DFT results

Within r2SCAN+rVV10, non-crystalline ZrO2-Al2O3-HfO2-Y2O3 (molar ratio 59.5:19.6:13.9:7) (remark: a learned potential made the glass) is found to have a Cahill-Pohl minimum thermal conductivity at 300 K of 1.1 W m-1 K-1, a Cahill-Pohl minimum thermal conductivity at high temperature of 1.3 W m-1 K-1, a longitudinal speed of sound of 5.98 km/s and a shear wave velocity of 3.17 km/s.

non-crystalline Ge44Se29Sb14Te13 was studied in r2SCAN+rVV10 (remark: a learned potential made the glass; its conductivities tend to be high), where its Cahill-Pohl minimum thermal conductivity at 300 K equals 0.35 W m-1 K-1, its Cahill-Pohl minimum thermal conductivity at high temperature equals 0.36 W m-1 K-1, its longitudinal speed of sound equals 2.80 km/s and its shear wave velocity equals 1.56 km/s.

Within r2SCAN+rVV10, amorphous Al47Hf35Si18 oxide (remark: a learned potential made the glass) is found to have a Cahill-Pohl minimum thermal conductivity at 300 K of 1.0 W m-1 K-1, a Cahill-Pohl minimum thermal conductivity at high temperature of 1.2 W m-1 K-1, a longitudinal speed of sound of 5.38 km/s and a shear wave velocity of 2.92 km/s.

non-crystalline Ta2O5-ZrO2 (molar ratio 52.7:47.3) was studied in r2SCAN+rVV10 (remark: a learned potential made the glass), where its Cahill-Pohl minimum thermal conductivity at 300 K equals 0.86 W m-1 K-1, its Cahill-Pohl minimum thermal conductivity at high temperature equals 0.95 W m-1 K-1, its longitudinal speed of sound equals 4.62 km/s and its shear wave velocity equals 2.48 km/s.

Within r2SCAN+rVV10, non-crystalline Se51Ge36P7S6 (remark: a learned potential made the glass; its conductivities tend to be high) is found to have a Cahill-Pohl minimum thermal conductivity at 300 K of 0.33 W m-1 K-1, a Cahill-Pohl minimum thermal conductivity at high temperature of 0.33 W m-1 K-1, a longitudinal speed of sound of 2.58 km/s and a shear wave velocity of 1.45 km/s.

Within r2SCAN+rVV10, amorphous Ge13Se55Te32 (remark: a learned potential made the glass; its conductivities tend to be high) is found to have a Cahill-Pohl minimum thermal conductivity at 300 K of 0.23 W m-1 K-1, a Cahill-Pohl minimum thermal conductivity at high temperature of 0.24 W m-1 K-1, a longitudinal speed of sound of 2.08 km/s and a shear wave velocity of 1.11 km/s.

Within r2SCAN+rVV10, non-crystalline N6Si94 (mass density 2.399 g cm⁻³) (remark: a learned potential made the glass) is found to have a Cahill-Pohl minimum thermal conductivity at 300 K of 1.1 W m-1 K-1, a Cahill-Pohl minimum thermal conductivity at high temperature of 1.3 W m-1 K-1, a longitudinal speed of sound of 7.84 km/s and a shear wave velocity of 4.48 km/s.

Within r2SCAN+rVV10, amorphous B58Si23N19 at 2.611 g/cm³ (remark: a learned potential made the glass) is found to have a Cahill-Pohl minimum thermal conductivity at 300 K of 1.7 W m-1 K-1, a Cahill-Pohl minimum thermal conductivity at high temperature of 2.8 W m-1 K-1, a longitudinal speed of sound of 10.6 km/s and a shear wave velocity of 6.30 km/s.

Within r2SCAN+rVV10, amorphous Sn54Ga23In14Zn9 oxide (remark: a learned potential made the glass) is found to have a Cahill-Pohl minimum thermal conductivity at 300 K of 0.99 W m-1 K-1, a Cahill-Pohl minimum thermal conductivity at high temperature of 1.1 W m-1 K-1, a longitudinal speed of sound of 5.40 km/s and a shear wave velocity of 2.75 km/s.

Within r2SCAN+rVV10, non-crystalline Sb55Se18Te16Ga11 (remark: a learned potential made the glass; its conductivities tend to be high) is found to have a Cahill-Pohl minimum thermal conductivity at 300 K of 0.29 W m-1 K-1, a Cahill-Pohl minimum thermal conductivity at high temperature of 0.30 W m-1 K-1, a longitudinal speed of sound of 2.54 km/s and a shear wave velocity of 1.40 km/s.

non-crystalline Te47Ge31As12Se10 was studied in r2SCAN+rVV10 (remark: a learned potential made the glass; its conductivities tend to be high), where its Cahill-Pohl minimum thermal conductivity at 300 K equals 0.27 W m-1 K-1, its Cahill-Pohl minimum thermal conductivity at high temperature equals 0.27 W m-1 K-1, its longitudinal speed of sound equals 2.37 km/s and its shear wave velocity equals 1.30 km/s.

non-crystalline Se58.6As25.7Pb11.4Ge4.3 was studied in r2SCAN+rVV10 (remark: a learned potential made the glass; its conductivities tend to be high), where its Cahill-Pohl minimum thermal conductivity at 300 K equals 0.27 W m-1 K-1, its Cahill-Pohl minimum thermal conductivity at high temperature equals 0.27 W m-1 K-1, its longitudinal speed of sound equals 2.28 km/s and its shear wave velocity equals 1.18 km/s.

amorphous Ta44Si37Hf19 oxide was studied in r2SCAN+rVV10 (remark: a learned potential made the glass), where its Cahill-Pohl minimum thermal conductivity at 300 K equals 0.81 W m-1 K-1, its Cahill-Pohl minimum thermal conductivity at high temperature equals 0.87 W m-1 K-1, its longitudinal speed of sound equals 4.24 km/s and its shear wave velocity equals 2.42 km/s.

amorphous Sn56Si20Mg19Ga5 oxide was studied in r2SCAN+rVV10 (remark: a learned potential made the glass), where its Cahill-Pohl minimum thermal conductivity at 300 K equals 1.0 W m-1 K-1, its Cahill-Pohl minimum thermal conductivity at high temperature equals 1.1 W m-1 K-1, its longitudinal speed of sound equals 5.36 km/s and its shear wave velocity equals 2.80 km/s.

Within r2SCAN+rVV10, non-crystalline Se43S30As27 (remark: a learned potential made the glass; its conductivities tend to be high) is found to have a Cahill-Pohl minimum thermal conductivity at 300 K of 0.27 W m-1 K-1, a Cahill-Pohl minimum thermal conductivity at high temperature of 0.27 W m-1 K-1, a longitudinal speed of sound of 2.23 km/s and a shear wave velocity of 1.17 km/s.

non-crystalline TiO2-HfO2-GeO2 (37 mol% HfO2 and 5 mol% GeO2, balance TiO2) was studied in r2SCAN+rVV10 (remark: a learned potential made the glass), where its Cahill-Pohl minimum thermal conductivity at 300 K equals 1.0 W m-1 K-1, its Cahill-Pohl minimum thermal conductivity at high temperature equals 1.1 W m-1 K-1, its longitudinal speed of sound equals 5.17 km/s and its shear wave velocity equals 2.71 km/s.

Within r2SCAN+rVV10, amorphous Sn68In21Al11 oxide (remark: a learned potential made the glass) is found to have a Cahill-Pohl minimum thermal conductivity at 300 K of 0.99 W m-1 K-1, a Cahill-Pohl minimum thermal conductivity at high temperature of 1.1 W m-1 K-1, a longitudinal speed of sound of 5.31 km/s and a shear wave velocity of 2.79 km/s.

Within r2SCAN+rVV10, non-crystalline Al0.56Zr0.26Hf0.18O0.69N0.69 (remark: a learned potential made the glass) is found to have a Cahill-Pohl minimum thermal conductivity at 300 K of 1.2 W m-1 K-1, a Cahill-Pohl minimum thermal conductivity at high temperature of 1.4 W m-1 K-1, a longitudinal speed of sound of 6.45 km/s and a shear wave velocity of 3.47 km/s.

Within r2SCAN+rVV10, non-crystalline ZrO2-La2O3-HfO2 (molar ratio 63.9:18.3:17.8) (remark: a learned potential made the glass) is found to have a Cahill-Pohl minimum thermal conductivity at 300 K of 0.90 W m-1 K-1, a Cahill-Pohl minimum thermal conductivity at high temperature of 1.0 W m-1 K-1, a longitudinal speed of sound of 5.20 km/s and a shear wave velocity of 2.64 km/s.

non-crystalline Ta2O5-HfO2-SiO2 (molar ratio 63.9:27.9:8.2) was studied in r2SCAN+rVV10 (remark: a learned potential made the glass), where its Cahill-Pohl minimum thermal conductivity at 300 K equals 0.81 W m-1 K-1, its Cahill-Pohl minimum thermal conductivity at high temperature equals 0.88 W m-1 K-1, its longitudinal speed of sound equals 4.22 km/s and its shear wave velocity equals 2.31 km/s.

non-crystalline Hf0.52Si0.48O0.8N0.8 was studied in r2SCAN+rVV10 (remark: a learned potential made the glass), where its Cahill-Pohl minimum thermal conductivity at 300 K equals 1.1 W m-1 K-1, its Cahill-Pohl minimum thermal conductivity at high temperature equals 1.2 W m-1 K-1, its longitudinal speed of sound equals 5.71 km/s and its shear wave velocity equals 3.03 km/s.

Within r2SCAN+rVV10, non-crystalline Te49S38Sb13 (remark: a learned potential made the glass; its conductivities tend to be high) is found to have a Cahill-Pohl minimum thermal conductivity at 300 K of 0.27 W m-1 K-1, a Cahill-Pohl minimum thermal conductivity at high temperature of 0.27 W m-1 K-1, a longitudinal speed of sound of 2.34 km/s and a shear wave velocity of 1.26 km/s.

Within r2SCAN+rVV10, non-crystalline TiO2-Al2O3-HfO2 (molar ratio 47.9:19.8:32.3) (remark: a learned potential made the glass) is found to have a Cahill-Pohl minimum thermal conductivity at 300 K of 1.1 W m-1 K-1, a Cahill-Pohl minimum thermal conductivity at high temperature of 1.3 W m-1 K-1, a longitudinal speed of sound of 5.93 km/s and a shear wave velocity of 3.14 km/s.

non-crystalline Se66Ge34 was studied in r2SCAN+rVV10 (remark: a learned potential made the glass; its conductivities tend to be high), where its Cahill-Pohl minimum thermal conductivity at 300 K equals 0.27 W m-1 K-1, its Cahill-Pohl minimum thermal conductivity at high temperature equals 0.27 W m-1 K-1, its longitudinal speed of sound equals 2.26 km/s and its shear wave velocity equals 1.22 km/s.